Simulation summary

We ran DFT-PBEsol on W self-diffusion along the Σ7 (321)[-111] symmetric tilt grain boundary in bcc W (remark: the same calculation in r2SCAN missed its lab check) and found that its E_f(V_W) is 2.16 eV and its W self-interstitial formation energy is 2.24 eV.